We ran HSEsol on Cu5Ga (Cmmm) (+2% biaxial strain in the (001) plane) and found that its DOS near EF (about ±0.2 eV) is 0.223 states/eV per atom and its ⟨σ∥⟩ (tension positive) is 0.532 GPa.

We ran PBEsol on SnGe3 (No. 115) (+2.25% [110]/[001] shear strain) and found that its DOS near EF (about ±0.2 eV) is 0.063 states/eV per atom, its elastic strain energy is 1.822 meV atom⁻¹ and its shear stress is 1.004 GPa.

When InAg5 (No. 155) is calculated with r2SCAN-L, the DOS near EF (about ±0.2 eV) is 0.291 states/eV per atom.

When Ru2NbV3 (No. 123) is calculated with PBEsol, the DOS near EF (about ±0.2 eV) is 1.111 states/eV per atom, the polycrystalline shear modulus in the Voigt-Reuss-Hill approximation is 72.98 GPa, the VRH Young's modulus is 198.9 GPa, the stiffness matrix element C11 is 346.6 GPa, the stiffness matrix element C12 is 214.3 GPa and the stiffness matrix element C13 is 167.9 GPa.

We ran AM05 on TaNbMo4 (P-3m1) and found that its DOS near EF (about ±0.2 eV) is 0.506 states/eV per atom.

We ran BEEF-vdW on NiPSe (No. 156) and found that its DOS near EF (about ±0.2 eV) is 0.407 states/eV per atom and its average band velocity magnitude at EF is 5.944 10⁵ m/s.

When CaZnIn5 (P4/mmm) is calculated with vdW-DF, the DOS near EF (about ±0.2 eV) is 0.406 states/eV per atom.

We ran r2SCAN on InTa3 (No. 223) and found that its DOS near EF (about ±0.2 eV) is 1.383 states/eV per atom and its energy per atom referenced to the P4/mmm structure is 76.97 meV atom⁻¹.